[DFT (PBEsol)] Mg₂NF in I4₁/amd, (001) slab, 7.5 Å slab: surface energy = 0.9 J/m²
[EV93] Ca8BiAs3O2 in Amm2: mean electron effective mass = 0.28 electron masses
[TM] CrPdO₄ in Cmmm, (010) slab, 9.5 Å slab: calculated band gap = 0.0 eV
[LAK] Mg2Pt5AsP in P4mm: formation energy = -0.6 eV per atom
[hybrid DFT (HSE06)] ZnNi₂Sc in P4/mmm, (110) slab, 4.4 Å slab: calculated band gap = 0.0 eV
[DFT (LDA)] Ta₂ZrHfSi₂, film with its surfaces parallel to the (100) planes, ~8 Å thick: density of states within about 0.2 eV of the Fermi level = 1.046 states/eV per atom
[r²SCAN+SOC] W₃TaS₇Se in Pm, neutral Se-on-S antisite (site 2 of 7), supercell of 24 atoms: density of states within about 0.4 eV of the Fermi level = 0.245 states/eV per atom
[DFT (PBEsol)] Nb3Au in Pm-3n, Zn substituting for Nb, 1 in 24: density of states within about 0.4 eV of the Fermi level = 1.055 states/eV per atom
[hybrid DFT (HSE06)] Au3Zn7Cu in Cm: density of states within about 0.4 eV of the Fermi level = 0.185 states/eV per atom, energy of mixing from Au3Cu8 and Au3Zn8 in the C2/m structure = -33.81 meV/atom
[DFT (r2SCAN)] Ca3Ga2O6 in I4/mmm, (101) surface, 3.7 Å film: surface energy = 0.9 J/m²
[SevenNet-0 (machine-learned potential)] YScAlInN4 in Cm: shear modulus (Hill average) = 90.05 GPa, Young's modulus (Hill average) = 232.2 GPa, highest zone-centre vibration of the computed cell = 627.6 cm⁻¹, energy of mixing from YSc2InN4 and YAl2InN4 in the C2/m structure = 17.65 meV/atom, Poisson's ratio (Hill average) = 0.290, longitudinal speed of sound in a polycrystal = 7.279 km/s
[GW (G0W0 from r²SCAN)] Ba₄SiGe in R-3m, (11-20) slab, 11.1 Å slab: calculated band gap = 0.4 eV